Calculated properties

gas-phase dissociative electron attachment e⁻ + tBu-dad → (CH3)3CNCHCHN + tBu⁻, parent molecule: 1,4-di-tert-butyl-1,4-diazabutadiene by B2GP-PLYP-D3(BJ)//ωB97X-D3(BJ) (remark: not checked against measurements) → minimum energy thermochemically required for the reaction at 0 K 3.33 eV
InGaZnO4 in a low-density amorphous state at 4.75 g/cm³, O atom (bonded to 1 In, 1 Ga and 1 Zn; 3.49 Å from the defect) at interstitial H (charge +1; as a hydroxyl; nearest metals Ga at 2.4 Å, Ga at 2.6 Å, Zn at 2.7 Å, Zn at 2.9 Å and In at 3.2 Å) by LAK on r2SCAN geometries (remark: such values missed their lab check; a learned potential made the glass) → C_Q(¹⁷O) 3.90 MHz
Si3N4, primary Si recoil, β-Si3N4 type, single 56.3 eV recoil event from a site 4-fold coordinated by N, 182-atom simulation cell at 0 K, initial velocity along [-0.23 -0.31 0.54 1], 41° from head-on with a bonded atom, N lying 3.8 Å along the initial line of flight and 0.8 Å off it by r2SCAN molecular dynamics → potential energy relative to the perfect crystal at 3.44 fs 6.92 eV, potential energy relative to the perfect crystal at 5.21 fs 10.38 eV, potential energy relative to the perfect crystal at 7.74 fs 10.84 eV, potential energy relative to the perfect crystal at 11.11 fs 16.24 eV, potential energy relative to the perfect crystal at 16.32 fs 30.87 eV, potential energy relative to the perfect crystal at 25.23 fs 27.27 eV
α-quartz SiO2 (space group P3221), Ga on Si's site, charge +1, spin 1, about C1 symmetry, nucleus: O with 1 Si at 1.61 Å and 1 Ga at 1.74 Å, 2.86 Å from the atom with the most spin by DFT-HSE06 (remark: HSE06, which gave the structure, may spread the hole too far) → ¹⁷O principal hyperfine coupling constant (smallest in magnitude) -3.36 MHz, principal component of A(¹⁷O) with the second-largest magnitude 5.07 MHz, principal component of A(¹⁷O) with the largest absolute value -11.5 MHz, core spin-polarisation contribution to A_iso(¹⁷O) 6.71 MHz
OH-terminated m-ZrO2(-111) (4.5 bridging OH nm⁻²), O atom (in C4H13N2OZr; bonded to H and Zr, and to Zr of the surface) of the adsorbed product of the step O-Zr(NMe2)3* + H2O → O-Zr(NMe2)2(OH)* + HNMe2 (earlier: Zr(NMe2)4 binds at O-H and loses NMe2 as HNMe2), coverage = 0.75/nm2 by r2SCAN on r2SCAN+rVV10 geometries (remark: the product may have lower forms) → initial-state Bader charge of O (no core hole) -1.33 e, Bader charge of O with the core hole (hole charge included) -0.84 e, adsorbate Bader electron gain in the core-hole state (overstates charge transfer) 0.22
Mo at the coincidence boundary between Ru (0001) and 3C-SiC (111) terminated by Si, substitutional at the most loosely packed Ru site, 0.76 nm² per solute, 4:3 supercell matching, rotation 30°, in-plane strain in SiC of 1.4% and 1.4% by DFT-r2SCAN (remark: not checked against measurements; an idealized interface, with no sites tried inside the SiC) → dopant or impurity segregation energy, bulk Ru substitutional site as zero (negative if trapped) -0.43 eV
amorphous HfO2 with 6.7 OH/nm², reaction O-H* + HfCp2Me2 → O-Hf(C5H5)Me2* + CpH (HfCp2Me2 = bis(cyclopentadienyl)dimethylhafnium) at a full inhibitor layer of (dimethylamino)trimethylsilane (bound by SiMe3(NMe2) + H* → SiC3H9* + C2H7N; 2.5 per nm²), less one molecule per cell,, lateral cell area 1.19 nm², under 10 Pa of gas by transition-state theory on ωB97M-V//r2SCAN+rVV10 (remark: not checked against measurements; from a constrained structure, not a true saddle; one patch of a glass that a learned potential made; with estimated vibrations) → log10(k/s⁻¹) from the adsorbed state at 250 °C -12.9
O-site vacancy in amorphous quaternary In–Ga–Zn–O, In:Ga:Zn = 1:3:2, 168-atom supercell, sample 2, EF at the CBM, referenced to ½O2 by DFT-HSE06 (remark: a learned potential made the glass; not checked against measurements; corrected for the glass's own relaxation) → formation energy at the most stable site in charge state +2 2.55 eV